Calculated properties

OFR2 gives the (10-11) face of RuRh4 (R-3m, #166) (4.6 Å slab) a work function of 5.0 eV.

DFT-LDA gives U4Ir4GaSn (P4/m, #83) (remark: doubtful: it includes the strain energy of another functional's geometry) a formation energy of -0.4 eV/atom.

BEEF-vdW gives CsLiZrF6 (P312) (remark: doubtful: it includes the strain energy of another functional's geometry) a formation energy of -3.5 eV/atom.

r²SCAN+rVV10 predicts that Lu replacing Sc (12-fold site) in Sc3Rh (Pnma, #62) (sublattice concentration 1/24) has a substitution energy of 0.1 eV.

HSE06 hybrid DFT gives the (010) face of LaRuSi2 (P2_1/m, #11) (10.2 Å slab) (remark: doubtful: it includes the strain energy of another functional's geometry) a surface energy of 1.5 J/m2.

DFT-LDA predicts that a neutral Ga interstitial in InGa7Se5S3 (P3m1, #156) (vs. pure elements, 48 atoms/cell) (remark: doubtful: it includes the strain energy of another functional's geometry) has a formation energy of 1.4 eV.

HISS gives Ti8Al7Ge (Imma) (far pair) a density of states within about 0.4 eV of the Fermi level of 0.472 states/eV per atom.

r2SCAN meta-GGA predicts that Y4InSe3 (I4/mmm, #139) has a volume of 26 Å³/atom.